Computed values

Within HISS, neutral interstitial Hf in Hf₂Zr₂TaSe₁₀ (space group P3̄m1, no. 164) (periodic cell with 45 atoms) is found to have a density of electronic states g(E) within roughly 0.4 eV on either side of the Fermi level of 0.272 states/eV per atom.